Calculated properties

Interstitial F next to interstitial H (F_i–H_i) in α-quartz SiO2 (charge 0, C1 symmetry, local vibrational mode: the 2nd highest of 3, a bend or wag of H across its bond to O, in a phonon gap) was studied in r2SCAN (remark: its lab check passed, but had no case like this; less sure, as it changed much in a smaller cell), where its ω_harm equals 1015 1/cm.

The band of the Ge-B stretch of BH2 bonded to two Ge (mixed with the skeletal bend at GeH bonded to B, Ge and two Si; the higher in wavenumber of 2 such; one mode per cell) at the reacting site after the step BH3(g) → BH2* + H* (at the two atoms of one dimer (bare Ge and bare Ge)) on clean Si(001)-2×1 (2.4 nm² cell) was studied in PBEsol (remark: the product may have lower forms), where its harmonic vibrational wavenumber ν̃ equals 581 1/cm.